DFT results

At the r²SCAN+rVV10 level, PuNa₂Cs₂S₄ (space group C2/m) shows a m_h* (2° from a*) of 4.8 m0, a m_h* (∥ b) of 9.2 m0 and a hole effective mass at 2° from the c axis of 22 m0.

At the r²SCAN level, ZrSrTeO₆ (space group P312) shows a hole eff. mass (ab plane) of 8.2 m0 and a m_h* along c of 9.7 m0.

According to r²SCAN+U, Sr3CuMnO6 (space group C2/c) has a m_h* along c of 4.8 m0 and a m_h* normal to the bc plane of 13 m0.

According to r²SCAN+rVV10, C₁₀H₇BrN₂O₂ (space group P1̄) has a hole mass 6° off the (010) normal of 2.7 m0 and a hole effective mass at 4° from [101] of 12 m0.

At the r²SCAN level, Pa₂LiRbS₅ (space group I4/mcm) shows a hole eff. mass (ab plane) of 3.6 m0.

At the r²SCAN level, PdZn₂K₃F₉ (space group P3̄m1) shows a hole eff. mass (ab plane) of 2.2 m0.

According to r²SCAN, AlSiP (space group R3m) has a hole eff. mass (ab plane) of 0.42 m0 and a m_h* along c of 1.8 m0.

At the r²SCAN level, Zr₉YO₂₀ (space group P1) shows a m_h at 40° to [100] of 1.8 m0, a hole effective mass at 8° from the c axis of 10 m0 and a hole mass 37° off the (010) normal of 15 m0.

According to r²SCAN, HfNa₅As₃ (space group P2₁/c) has a m_h* (∥ b) of 0.91 m0, a m_h* (5° from a*) of 2.0 m0 and a hole effective mass at 5° from the c axis of 2.3 m0.

According to r²SCAN, SrGe3S4 (space group Pm) has a m_h* (∥ b) of 0.80 m0, a m_h* (6° from a*) of 0.91 m0 and a hole effective mass at 6° from the c axis of 2.6 m0.

According to r²SCAN+rVV10, BiYS₃ (space group P2₁/m) has a m_h* normal to the bc plane of 0.43 m0, a m_h* along c of 0.94 m0 and a m_h* (∥ b) of 1.7 m0.

According to r²SCAN+rVV10, Cs3ScBi2 (space group Ibam) has a m_h* along c of 0.40 m0, an a-axis hole effective mass of 0.49 m0 and a m_h* (∥ b) of 9.9 m0.